When the fluorine-on-oxygen substitutional defect in InGaZnO<sub>4</sub> (amorphous) (O site, original bond lengths 1.84 Å (Ga), 1.96 Å (Zn), 2.19 Å (In)) is calculated with HISS (remark: a learned potential made the glass; not checked against measurements; one site in one model), the Fermi level, counted upwards from the conduction band minimum, at which the ion takes two electrons and parts into a neutral O vacancy and a distant ion (charge +1) is 0.54 eV.